crystal, space group, theory, remark, formation energy referenced to the R-3m phases of GaInN2 and GaAlN2 [meV per atom]
Ga4Al3InN8, No. 166, PBEsol+D3, doubtful: it includes the strain energy of another functional's geometry, 66.08